crystal, space group, theory, single-crystal elastic constant C46 [GPa]
HgC4N2H4Cl2, C2/m, r2SCAN+rVV10, -2.7